Simulation summary

| Compound | Symmetry | Theory | Remark | Result |
|---|---|---|---|---|
| Li(O2)4 | R-3m | r2SCAN+rVV10 | may be too low, without LO-TO splitting | highest phonon frequency 1575 cm-1 |
| NbPt3 | Pmmn | r²SCAN | - | highest phonon frequency 214 cm-1; mean phonon frequency 132 cm-1; Debye temperature of the mean phonon frequency 253 K; widest phonon gap 0 cm-1; zero point energy 24.5 meV/atom; isochoric specific heat at 298 K 0.142 J/(g K) |
| LiO<sub>3</sub>RbZn<sub>2</sub> | P4<sub>2</sub>/mnm, No. 136 | r²SCAN | - | highest phonon frequency 635 cm-1; highest longitudinal phonon frequency at gamma 635 cm-1; mean phonon frequency 303 cm-1; Debye temperature of the mean phonon frequency 582 K; widest phonon gap 36 cm-1; zero point energy 56.4 meV/atom |
| CaH<sub>4</sub>MgNi | P2<sub>1</sub>3, No. 198 | r²SCAN | - | highest phonon frequency 1670 cm-1; mean phonon frequency 650 cm-1; Debye temperature of the mean phonon frequency 1247 K; widest phonon gap 672 cm-1; zero point energy 120.9 meV/atom; isochoric specific heat at 298 K 0.782 J/(g K) |